[r2SCAN] Ti2Co (I4/mmm), (101) surface, 11.3 Å film: electronic density of states near the Fermi level (within about 0.2 eV) = 0.715 states/eV per atom, degree of spin polarisation around EF = 1.06 %, largest on-site spin moment = 1.140 Bohr magnetons
[HSE06] Mn2RuSn(110) surface (F-43m), 4.3 Å thin film: electronic density of states near the Fermi level (within about 0.2 eV) = 0.310 states/eV per atom, degree of spin polarisation around EF = -25.34 %, largest on-site spin moment = 4.275 Bohr magnetons
[r²SCAN+rVV10] HfMoO4(100) surface (Cmmm), 13.4 Å thin film: electronic density of states near the Fermi level (within about 0.2 eV) = 0.301 states/eV per atom, degree of spin polarisation around EF = 100 %, largest on-site spin moment = 1.343 Bohr magnetons
[MS-PBEl] VPd5(010) surface (Cmmm), 22.8 Å thin film: electronic density of states near the Fermi level (within about 0.2 eV) = 0.991 states/eV per atom, degree of spin polarisation around EF = 31.85 %, largest on-site spin moment = 1.483 Bohr magnetons
[r2SCAN] CaPb(110) surface (P4/mmm), 10.1 Å thin film (remark: doubtful): electronic density of states near the Fermi level (within about 0.2 eV) = 0.435 states/eV per atom
[HSE06] BaGa3Al (I4mm), (100) surface, 6.8 Å film: electronic density of states near the Fermi level (within about 0.2 eV) = 0.480 states/eV per atom
[HSE06] ScAu2Si (Cmcm), (001) surface, 13.9 Å film: electronic density of states near the Fermi level (within about 0.2 eV) = 0.359 states/eV per atom
[r²SCAN+SOC] Y2Cu2Ga (Immm): electronic density of states near the Fermi level (within about 0.2 eV) = 0.757 states/eV per atom
[TM] Ga2Sn2Bi(101) surface (I4/mmm), 11.2 Å thin film: electronic density of states near the Fermi level (within about 0.2 eV) = 0.452 states/eV per atom
[vdW-DF] IrBi2 (C2/m): electronic density of states near the Fermi level (within about 0.2 eV) = 0.503 states/eV per atom
[r2SCAN] Ti3CoPd2 (P4/mmm), (101) surface, 10.8 Å film (remark: doubtful): electronic density of states near the Fermi level (within about 0.2 eV) = 0.786 states/eV per atom, degree of spin polarisation around EF = -0.08 %, largest on-site spin moment = 1.396 Bohr magnetons
[PBEsol] TaIr5(010) surface (Cmmm), 5.8 Å thin film: electronic density of states near the Fermi level (within about 0.2 eV) = 0.952 states/eV per atom